Computed values

Q: What does PBEsol give for VAu3 (space group P4/mmm) (on the lattice of NbAu3)?
A: The resistivity times mean free path, ρλ (in the basal plane) is 7.178 10⁻¹⁶ Ω m² and the resistivity times mean free path, ρλ (along c) is 12.62 10⁻¹⁶ Ω m².

Task: estimate the PET-MAD-S 1.6 (machine-learned potential) result for ZrPt2 (space group Immm) (on the lattice of NbPt2) (remark: without LO-TO splitting).
Answer: highest zone-center phonon frequency 204 cm⁻¹

Q: What does HSE06 give for La2Rh3Ni (space group R-3m)?
A: The bulk modulus is 138 GPa.

Q: What does PET-OMAD-S (machine-learned potential) give for tetragonal Cd-Pt-Ga compound Cd<sub>3</sub>Pt<sub>4</sub>Ga (space group I4/mmm, no. 139)?
A: The elastic constant C44 is 58.48 GPa, the Poisson's ratio (Hill average) is 0.361, the longitudinal speed of sound in a polycrystal is 3.875 km/s, the transverse speed of sound in a polycrystal is 1.804 km/s and the elastic Debye temperature is 239.3 K.

Q: What does r2SCAN give for rhombohedral Cs<sub>2</sub>FBr (space group R-3m, no. 166)?
A: The volume is 36.3 Å³ per atom.

Q: What does LDA give for InGa2AlAs4 (space group Cm) (remark: doubtful: it includes the strain energy of another functional's geometry)?
A: The formation energy is -0.31 eV per atom.

Task: estimate the LC-ωPBE result for rhombohedral BaSrBiVO<sub>6</sub> (space group R3, no. 146).
Answer: computed band gap 8.12 eV

Task: estimate the r2SCAN+rVV10+SOC result for monoclinic CdAsS<sub>2</sub>Br (space group C2/m, no. 12).
Answer: formation energy -0.62 eV per atom

Q: What does r2SCAN give for hexagonal SiSn (space group P6<sub>3</sub>mc, no. 186) ((0001) biaxial strain, ε<sub>∥</sub> = +2%, ε<sub>⊥</sub> = 0) (remark: without LO-TO splitting)?
A: The highest zone-center phonon frequency is 343 cm⁻¹.

Q: What does PBEsol give for tetragonal cesium potassium sulfide (CsKS) (space group P4/nmm, no. 129)?
A: The computed smallest direct gap is 2.392 eV.

Task: estimate the HSE06 result for V2SiO5 (space group I41/amd) (-4.5% uniaxial strain along [001], other dimensions held) (remark: doubtful).
Answer: computed band gap 2.02 eV

Q: What does r2SCAN+D3(BJ) give for monoclinic HfZrS<sub>2</sub>Te<sub>2</sub> (space group Cm, no. 8) ((100) biaxial strain, ε<sub>∥</sub> = +2%, ε<sub>⊥</sub> = 0)?
A: The computed band gap is 0.30 eV.

Q: What does HSE06 give for orthorhombic Cu<sub>2</sub>HgZrSe<sub>2</sub>Te<sub>2</sub> (space group Fmm2, no. 42) (-1% (100) biaxial strain)?
A: The computed band gap is 0.86 eV.

Task: estimate the HSE06 result for RhCu2Al (space group I4/mmm).
Answer: computed band gap 0.00 eV

Task: estimate the r2SCAN result for monoclinic barium silver bismuth selenide (BaAgBiSe<sub>3</sub>) (space group P2<sub>1</sub>/m, no. 11).
Answer: computed band gap 1.14 eV

Q: What does HISS give for orthorhombic Gd-Ga-Al compound GdGaAl<sub>3</sub> (space group Fmm2, no. 42)?
A: The density of states within about 0.4 eV of the Fermi level is 0.392 states/eV per atom, the spin polarisation near the Fermi level is 1.79 % and the largest spin moment on one atom is 7.179 μB.

Q: What does HISS give for tetragonal Ga<sub>4</sub>SiGeSe<sub>2</sub> (space group I-4, no. 82)?
A: The computed band gap is 1.96 eV.

Task: estimate the HSE06 result for monoclinic Hg2 S1 Se4 Te1 Zn4 (space group #5) (remark: without LO-TO splitting).
Answer: highest zone-center phonon frequency 284 cm⁻¹

Task: estimate the HSE06 result for rhombohedral tungsten molybdenum oxide (WMoO<sub>6</sub>) (space group R3m, no. 160).
Answer: volume 14.0 Å³ per atom

Q: What does HSE06+D3(BJ) give for VSnS3Se (space group Pm)?
A: The net magnetic moment is 0.17 μB per atom.

Task: estimate the BEEF-vdW result for tetragonal Ta-Rh compound Ta<sub>5</sub>Rh (space group P4/mmm, no. 123).
Answer: density of states within about 0.2 eV of the Fermi level 0.838 states/eV per atom

Task: estimate the PBEsol result for ScIn2N3 (space group Immm).
Answer: computed band gap 0.83 eV

Task: estimate the LDA result for tetragonal SnGeSi<sub>4</sub> (space group I-4m2, no. 119) ((001) biaxial strain, ε<sub>∥</sub> = -2.25%, ε<sub>⊥</sub> = 0).
Answer: energy relative to the unstrained cell 14.16 meV/atom and mean in-plane stress, positive in tension -4.701 GPa

Task: estimate the r2SCAN result for monoclinic sodium hafnium zirconium nitride (NaHfZrN<sub>3</sub>) (space group C2/m, no. 12).
Answer: density 7.261 g/cm³, mean distance to the nearest neighbour 2.228 Å, lattice constant a 17.58 Å, lattice constant b 3.258 Å, lattice constant c 5.644 Å and β of the conventional cell 108.7 °